NSnTi₂ (space group P6₃/mmc, No. 194), neutral Ti monovacancy, supercell of 32 atoms / SCAN+rVV10 / electronic density of states near the Fermi level (within about 0.4 eV) 0.598 states/eV per atom
Zr3Pt2AuAl3 (space group P31m), Ni substituting for Pt, 1 in 6 / HSE06 hybrid DFT / electronic density of states near the Fermi level (within about 0.4 eV) 0.399 states/eV per atom